We ran r2SCAN on Ti8CN7 (space group Cmmm) (+3% biaxial strain in the (001) plane) and found that its N(E) within ~0.4 eV of E_F is 0.414 states/eV per atom, its energy difference ΔE with respect to the unstrained lattice is 32.05 meV per atom and its average in-plane stress (σ_xx + σ_yy)/2 (tensile > 0) is 16.81 GPa. We ran r2SCAN+rVV10 on Sc₄YN₅ (space group Immm) (remark: doubtful) and found that its electron effective mass m* is 0.22 mₑ. We ran r2SCAN on C16 Zr₂Ni and found that its N(E) within ~0.2 eV of E_F is 0.940 states/eV per atom. When TiTaCoAl (space group Pmmm) is calculated with PBEsol (remark: doubtful: it includes the strain energy of another functional's geometry), the E_form is -0.23 eV atom⁻¹. When monoclinic silver antimony sulfide (space group C2/c) (+0.75% uniaxial strain along [001]) is calculated with r2SCAN, the electron effective mass m* is 0.62 mₑ. We ran MACE-MPA-0 (machine-learned potential) on a nanosheet of TaWS₄ and found that its E_form is -0.94 eV atom⁻¹. When InGaAlP3 (space group P3m1) is calculated with PET-OMat-S (machine-learned potential), the volume per atom is 22.6 Å^3/atom. We ran GFN1-xTB (tight binding) on brookite (titanium dioxide) (+1.5% uniaxial strain along [010]) and found that its calculated smallest valence-to-conduction band gap at the same k-point is 2.108 eV. In experiments on unstrained TiO2 (brookite, Pbca), the band gap is 3.2 eV (direct). We ran PBEsol on tetragonal SRO (space group I4/mcm) (+1% biaxial strain in the (001) plane) and found that its lattice constant a is 5.536 Å, its unit cell dimension c is 7.839 Å, its mass density is 6.543 g/cm3, its avg. NN distance r_NN is 2.086 Å, its minimum first-shell coordination distance d_min of O is 1.960 Å and its maximum first-shell O–neighbour separation r_max is 1.988 Å. As measured, unstrained SrRuO3 (orthorhombic, Pnma) has a density of 6.484 g/cm³. We ran PBE on SnPtS₄ (space group P2/m) and found that its electron effective mass m* is 0.48 mₑ. We ran PBEsol on VCrB₇C (space group Pm) (+0.75% biaxial strain in the (001) plane) and found that its lattice constant a is 4.759 Å, its lattice constant b is 2.842 Å, its unit cell dimension c is 5.450 Å, its mass density is 4.295 g/cm3, its avg. NN distance r_NN is 1.791 Å and its minimum first-shell coordination distance d_min of C is 1.688 Å. We ran MACE-MPA-0 (machine-learned potential) on Ag₂PbHfO₄ (space group P-3m1) and found that its E_form is -1.45 eV atom⁻¹. When Ga₃AlAs₃Sb (space group Pm) is calculated with PET-OMat-S (machine-learned potential), the volume per atom is 25.3 Å^3/atom. When Mg5Zn2O7 (space group C2/m) (+4.5% uniaxial strain along [010]) is calculated with HSE06@PBE, the calculated E_g is 4.88 eV. When cubic cobalt(II,III) oxide (+1.5% biaxial strain in the (001) plane) is calculated with CHGNet 0.3.0 (machine-learned potential), the energy difference ΔE with respect to the unstrained lattice is 1.387 meV per atom and the average in-plane stress (σ_xx + σ_yy)/2 (tensile > 0) is 1.642 GPa. When a nanosheet of bismuth selenide (Bi₂Se₃) is calculated with HSE06, the calculated E_g is 1.48 eV.